crystal	case	method	remark	co-adsorption energy of both molecules before reaction (negative if bound) [eV]
amorphous SiO₂ with an OH coverage of 4.1 nm⁻²	etch step (*O)SiF3 + HCl(g) + H2O(g) → *OH + H2O(g) + SiClF3(g) (HCl breaking the last Si-O back bond, with H2O as the proton's relay; once the site has reacted with 2 HF), initial Si site coordination: 3 F at 1.56/1.57/1.57 Å + 1 O at 1.60 Å, A_cell = 1.45 nm²	r²SCAN+rVV10	not checked against measurements; a proton is already shared or passed in the adsorbed state; one patch of a glass that a learned potential made; one site of one small amorphous model; the surface is metastable, as it has a lower form	-1.10
(0001) face of beta-Si₃N₄ carrying 6.0 NH₂ and 6.0 NH groups per square nanometer	etch step (*N)2(*NH)GeF + HF(g) + H2O(g) → (*N)2GeF2···*NH2 + H2O(g) (HF adding across the Ge-N back bond (to *NH), with H2O as the proton's relay; Ge in place of the reacting Si atom), 1.50 nm² surface cell	HSE06-D3(BJ)//r²SCAN+rVV10 with a ωB97M-V cluster correction	not checked against measurements; a proton is already shared or passed in the adsorbed state	-1.14